DFT results

When a neutral Li interstitial in GaAl3N4 (space group P-42m) (under -3% of biaxial strain in the (001) plane, 32-atom cell, from the pure elements) is calculated with PBE+D3, the formation energy is 2.48 eV.
We ran GGA-PBE on V_Se^× in Hg3Zn3Se3Te2S (space group P31m) (relative to the pure elements, supercell of 36 atoms) and found that its formation energy is 1.18 eV.
When the Ti9Se2 (010) surface (space group Pbam) (film 7.7 angstroms in thickness) is calculated with SevenNet-0 (machine-learned potential), the surface energy is 1.22 J/m2.
We ran SevenNet-l3i5 (machine-learned potential) on TiFeS2 (space group P-3m1) and found that its volume is 14.2 Å³/atom.
When the (001) surface of CoB (space group Pnma) (7.8 Å film) is calculated with GGA-PBE, the density of states at the Fermi level is 0.621 states/eV per atom.
When P_Te in ordered W0.5Mo0.5STe (space group P-6m2) (1 in every 8 substituted) is calculated with SevenNet-l3i5 (machine-learned potential) (remark: doubtful: it includes the strain energy of another functional's geometry), the substitution energy is -0.46 eV.
We ran LDA on a sheet of r-BN (space group R3m) (5 layers) and found that its cleavage energy is 0.17 J/m2.
We ran r²SCAN on Sb substituting for Te in zinc-blende CdTe (space group F-43m) (1 in 16) (remark: doubtful: it includes the strain energy of another functional's geometry) and found that its substitution energy is 1.75 eV.
In experiments on bulk PbSe (rocksalt, Fm-3m), the smallest direct gap is 0.29 eV (300 K). We ran HSEsol on the rock-salt PbSe (110) surface (film 8.6 angstroms in thickness) and found that its calculated smallest direct gap is 1.625 eV.
We ran r²SCAN on a neutral Ru vacancy (site 1 of 4) in Ru4PdNi3Si4 (space group Pm) (24-atom cell) and found that its mean outward shift of the defect site's first shell of neighbours is -0.039 Å and its largest shift of a host atom is 0.260 Å.
When a 2D slab of ordered AlTe0.5Se0.5 (space group R3m) (1 ML) is calculated with LDA, the cleavage energy is 0.15 J/m2.
Measurements on the (110) surface of GaP (F-43m) find an electron affinity of 3.45 eV (single crystal, (110) face, cleaved surface, approximate preliminary value, photoemission). When the cubic GaP (110) surface (film 21.1 angstroms in thickness) is calculated with PBE+D3, the electron affinity is 4.27 eV.
When the Ge-I (001) surface (18.7-Å-thick slab passivated with hydrogen) is calculated with rSCAN, the ionization energy is 4.67 eV.
We ran GGA-PBE on NaKHCl (space group I-4m2) and found that its volume is 24.7 Å³/atom.
We ran MACE-MPA-0 (machine-learned potential) on Pb4SnS5 (space group C2/m) and found that its shear modulus (Hill average) is 24.22 GPa, its Young's modulus (Hill average) is 62.63 GPa and its highest zone-centre vibration of the computed cell is 215.5 cm⁻¹.
When the (11-20) surface of ScAgS2 (space group R3m) (7.4 Å film) is calculated with HSE, the calculated smallest direct gap is 2.777 eV.
When AuScSSe (space group P3m1) is calculated with HSE, the calculated band gap is 0.67 eV.
We ran LDA (VWN) on a 2D slab of TiS2 (space group P-3m1) (layer count 5) and found that its density of states within about 0.2 eV of the Fermi level is 0.199 states/eV per atom.
We ran rev-vdW-DF2 on PbSnO2 (space group P4mm) and found that its lattice constant a is 3.921 Å, its lattice constant c is 4.938 Å, its density is 7.830 g/cm³, its mean distance to the nearest neighbour is 2.259 Å and its mean spacing of the layers is 4.938 Å.
We ran Stillinger-Weber (force field) on ordered Hg0.5Cd0.5Se0.5Te0.125S0.375 (space group Imm2) and found that its volume is 27.4 Å³/atom.
When ordered In0.6Ga0.4As (space group Cm) is calculated with PET-OMAD-S (machine-learned potential), the formation energy is -0.23 eV/atom.
When the ordered ZnSe0.5Te0.5 (11-20) surface (space group P3m1) (film 6.3 angstroms in thickness) is calculated with r2SCAN+D3(BJ), the electron affinity is 3.32 eV.
We ran HSE06@PBE on the ordered Ga0.5Al0.5N (11-20) surface (space group P3m1) (film 9.5 angstroms in thickness) and found that its electron affinity is 3.22 eV.
We ran GGA-PBEsol on Ge_Al (site 1 of 2) in ordered Ga0.75Al0.25As (space group Cm) (1 in every 4 substituted) and found that its substitution energy is 1.40 eV.